Formula & Space group & Case & Functional & Result \\
\hline
ScGeSe$_{3}$ & P$\bar{3}$1m, trigonal & neutral vacancy on the Se sublattice, Se-rich & r2SCAN+rVV10 & ΔE$_{f}$ 2.09 eV \\
Na2MgPd2 & I4/mmm & - & r²SCAN & incompressibility 27 GPa \\